Calculated properties

GdInO3 (space group Pnma), neutral In-on-Gd antisite, 40-atom cell / TASK / net spin moment of the cell: 49 μB / largest spin moment on one atom: 6.755 μB
SrCu2O4 (space group I41/a), Se substituting for O, 1 in 16 / SCAN+rVV10 / calculated widest gap near the Fermi level: 0.511 eV / calculated gap between filled and empty levels: 0.511 eV
AgZn2AlO4 (space group I-42m), F substituting for O, 1 in 20 / PBEsol / substitution energy: -0.3 eV
KNaSmNbO5 (space group P4/nmm) / HISS / net magnetic moment: 0.6 μB per atom
BaNi3P2 (space group C2/m), (100) surface, 6.6 Å film / SevenNet-0 (machine-learned potential) / surface energy: 0.8 J/m²
Ca2NF (space group Fd-3m), (001) surface, 7.4 Å film / r2SCAN+D3(BJ) / surface energy: 0.9 J/m²
Ti3Ta2C4 (space group C2/m) / PBEsol / bulk modulus: 239 GPa
Au3Ag (space group I4/mmm) / HISS / density of states within about 0.2 eV of the Fermi level: 0.227 states/eV per atom / mean Fermi velocity: 15.42 10⁵ m/s